Computed values

## BaAg₄Sb₂ (P4₂/mnm)
DFT-r2SCAN results
mean Ba Bader volume: 26.6 Å3
mean Ag Bader volume: 21.0 Å3
mean Sb Bader volume: 29.8 Å3

## Zr₂Cu₂Si₃ (Cmcm)
DFT-r2SCAN results
principal EFG component V_zz at the Cu site: -1.87 ×10²¹ V/m²
quadrupole asymmetry parameter for copper: 0.42
size of the Cu NMR quadrupolar coupling C_Q: 9.95 MHz
highest ν_NQR(Cu): 5.12 MHz